Simulation summary

TlAlPSb [P3m1]; PBEsol; length of lattice vector a: 4.300 Å; c-axis lattice parameter: 7.029 Å; density: 5.666 g/cc; avg. NN distance rNN: 2.506 Å; Sb–neighbour distance averaged over the 4 closest atoms: 2.703 Å